First-principles data

Task: estimate the LDA result for Zn₃S₂Se (#160) (+4.5% equibiaxial strain in (0001), other strain components zero).
Answer: energy relative to the unstrained cell 41.82 meV/atom and mean in-plane stress, positive in tension 6.711 GPa

Q: What does r²SCAN give for In3Al3NP5 (P3m1) (+1.5% uniaxial strain along [1-100])?
A: The energy relative to the unstrained cell is 1.639 meV/atom and the uniaxial stress, positive in tension is 1.693 GPa.

Q: What does BEEF-vdW give for zirconium disulfide (#186) (-3% equibiaxial strain in (0001))?
A: The energy relative to the unstrained cell is 21.43 meV/atom and the mean in-plane stress, positive in tension is -4.744 GPa.

Task: estimate the PBEsol+D3(BJ) result for Ag₂GeS₂Te (#36) (strained +4.5% in shear between [010] and [001]).
Answer: energy relative to the unstrained cell 1.998 meV/atom and shear stress 0.601 GPa

Task: estimate the r²SCAN result for LiC₂O₂ (#12) (+2% equibiaxial strain in (010), other strain components zero).
Answer: energy relative to the unstrained cell 3.230 meV/atom and mean in-plane stress, positive in tension 2.261 GPa

Task: estimate the r²SCAN result for 4H-zinc sulfide (+1.2% uniaxial strain parallel to [112̄0]).
Answer: energy relative to the unstrained cell 0.839 meV/atom and uniaxial stress, positive in tension 1.140 GPa

Task: estimate the rVV10 result for SnSb₂Te₄ (#166) (+2.4% equibiaxial strain in (0001)).
Answer: energy relative to the unstrained cell 7.368 meV/atom and mean in-plane stress, positive in tension 1.410 GPa

Task: estimate the r²SCAN result for AlBN₂ (#156) (strained +4.5% in shear between [112̄0] and [11̄00]).
Answer: energy relative to the unstrained cell 6.723 meV/atom and shear stress 5.550 GPa